RPBE predicts that the Σ9 (221)[1-10] symmetric tilt GB in fcc Al with substitutional Hg (1 Hg atom per 0.48 nm² of GB, loaded normal to the GB at 0 K, lateral dimensions fixed, 80-site bicrystal, minimum width 5.6 Å, GB spacing 14 Å, strain relative to the clean bicrystal length, tension positive) has an axial stress at an applied strain of 0% of -0.7 GPa, an axial stress at an applied strain of 3% of 2.0 GPa, an axial stress at an applied strain of 6% of 3.8 GPa, an axial stress at an applied strain of 9% of 5.1 GPa, an axial stress at an applied strain of 12% of 5.9 GPa and an axial stress at an applied strain of 13.5% of 6.1 GPa.
DFT-r2SCAN gives hcp Ti, (11-21)[1-100] symmetric tilt GB (elongated normal to the grain boundary at 0 K with transverse dimensions constrained, 36-site bicrystal of least width 5.1 Å, boundaries separated by 13 Å, 450 eV plane-wave cutoff, strain based on the clean bicrystal's length, positive values tensile) (remark: a lower structure of the boundary may exist; the cell's two boundaries interact) an axial stress at an applied strain of 18% of 16.8 GPa, an axial stress at an applied strain of 21% of 17.6 GPa, an axial stress at an applied strain of 24% of 18.4 GPa, an axial stress at an applied strain of 24.75% of 17.3 GPa, an axial stress at an applied strain of 25.5% of 17.5 GPa and an axial stress at an applied strain of 27% of 17.0 GPa.
DFT-r2SCAN gives interstitial O at the Σ9 (114)[1-10] symmetric tilt grain boundary in bcc Mo (one O atom per 0.21 nm² of boundary, pulled along its normal at 0 K with the lateral lattice held, 36-site bicrystal 4.5 Å across at its narrowest with boundaries 14 Å apart, strain counted from the clean bicrystal's length, tension positive) (remark: not fully relaxed) an axial stress at an applied strain of 18% of 14.0 GPa.
DFT-r2SCAN predicts that F substituting for Cu at the Σ5 (310)[001] symmetric tilt grain boundary in fcc Cu (one F atom per 0.20 nm² of boundary, pulled along its normal at 0 K with the lateral lattice held, 40-site bicrystal 3.6 Å across at its narrowest with boundaries 12 Å apart, strain counted from the clean bicrystal's length, tension positive) (remark: not fully relaxed) has an axial stress at an applied strain of 12.75% of 8.2 GPa, an axial stress at an applied strain of 13.5% of 8.8 GPa, an axial stress at an applied strain of 15% of 9.0 GPa, an axial stress at an applied strain of 18% of 8.6 GPa and an axial stress at an applied strain of 21% of 9.1 GPa.
RPBE gives a perfect crystal of bcc W (uniaxial tensile strain perpendicular to (112) at 0 K, no Poisson contraction or shear, minimal cell precluding slip, positive in tension) an axial stress at an applied strain of 18% of 42.1 GPa, an axial stress at an applied strain of 21% of 44.0 GPa, an axial stress at an applied strain of 24% of 45.3 GPa, an axial stress at an applied strain of 27% of 46.1 GPa, an axial stress at an applied strain of 30% of 46.5 GPa and an axial stress at an applied strain of 33% of 46.7 GPa.
DFT-PBEsol gives a perfect crystal of fcc Au (pulled normal to (111) at 0 K with the lateral lattice held and no shear, in its smallest cell, which allows no slip, tension positive) an axial stress at an applied strain of 18% of 16.0 GPa, an axial stress at an applied strain of 18.75% of 15.9 GPa, an axial stress at an applied strain of 19.5% of 15.7 GPa, an axial stress at an applied strain of 21% of 15.3 GPa, an axial stress at an applied strain of 24% of 13.8 GPa and an axial stress at an applied strain of 27% of 11.7 GPa.
RPBE predicts that the Σ3 (112)[1-10] symmetric tilt grain boundary in fcc Ir (pulled along its normal at 0 K with the lateral lattice held, 32-site bicrystal 2.7 Å across at its narrowest with boundaries 13 Å apart, 450 eV cutoff, strain counted from the clean bicrystal's length, tension positive) has an axial stress at an applied strain of 0% of 0.3 GPa, an axial stress at an applied strain of 3% of 14.0 GPa, an axial stress at an applied strain of 6% of 22.7 GPa, an axial stress at an applied strain of 9% of 28.0 GPa, an axial stress at an applied strain of 12% of 32.1 GPa and an axial stress at an applied strain of 12.75% of 32.4 GPa.
RPBE predicts that a perfect crystal of fluorite NiSi2 (uniaxial tensile strain perpendicular to (113) at 0 K, no Poisson contraction or shear, minimal cell precluding slip, positive in tension) has an axial stress at an applied strain of 0% of -0.1 GPa, an axial stress at an applied strain of 3% of 5.4 GPa, an axial stress at an applied strain of 6% of 9.8 GPa, an axial stress at an applied strain of 9% of 13.2 GPa, an axial stress at an applied strain of 12% of 16.0 GPa and an axial stress at an applied strain of 15% of 18.2 GPa.
RPBE gives a perfect crystal of L12 Al3Sc (uniaxial tensile strain perpendicular to (111) at 0 K, no Poisson contraction or shear, minimal cell precluding slip, positive in tension) an axial stress at an applied strain of 30% of 13.1 GPa.
DFT-PBEsol predicts that the (112)[1-10] symmetric tilt grain boundary in C11b WSi2 (elongated normal to the grain boundary at 0 K with transverse dimensions constrained, 42-site bicrystal of least width 4.5 Å, boundaries separated by 14 Å, 450 eV plane-wave cutoff, strain based on the clean bicrystal's length, positive values tensile) has an axial stress at an applied strain of 0% of 0.4 GPa, an axial stress at an applied strain of 3% of 11.6 GPa, an axial stress at an applied strain of 6% of 19.6 GPa, an axial stress at an applied strain of 9% of 24.3 GPa, an axial stress at an applied strain of 12% of 26.7 GPa and an axial stress at an applied strain of 13.5% of 27.3 GPa.